DFT results

vdW-DF3-opt2 gives BaSrNiH4 (barium strontium nickel hydride) (Cmcm) an excess enthalpy over a mechanical mixture of I4/mmm Sr2NiH4 and I4/mmm Ba2NiH4 of 8.248 meV/atom.